Calculated properties

r2SCAN+U run on AgV₂O₆ [P1̄], element: O, face: (1 0 1) finished: E_f(V_O) at the surface = 0.34 eV
r2SCAN+U run on Sc₃MoO₆ [R3̄] finished: E_f(V_O) at the surface = 5.07 eV
r2SCAN+U run on NaCrW₂O₈ [P2/c] finished: E_f(V_O) at the surface = 4.20 eV
r²SCAN run on BaZrTeO6 [P312], element: O, face: (1 1 0) finished: E_f(V_O) at the surface = 0.59 eV
r²SCAN run on SrSiTeO6 [P312] finished: E_f(V_O) at the surface = 0.66 eV
r2SCAN+U run on Fe2V4O13 [P21/c] finished: E_f(V_O) at the surface = 2.33 eV
r²SCAN run on CrO₃ [Ama2] finished: E_f(V_O) at the surface = 0.79 eV
r²SCAN run on CaLaCrTiO₆ [Pc] finished: E_f(V_O) at the surface = 4.58 eV
r²SCAN run on quartz-type BAsO4 [P3121] finished: E_f(V_O) at the surface = 0.34 eV
r2SCAN+U run on manganocolumbite (MnNb₂O₆), element: O, face: (1 1 0) finished: E_f(V_O) at the surface = 5.29 eV
r²SCAN run on Cd₂Mn₃O₈ [C2/m] finished: E_f(V_O) at the surface = 2.55 eV
r²SCAN run on Ba₄Zr₃TiO₁₂ [P4/mmm] finished: E_f(V_O) at the surface = 5.59 eV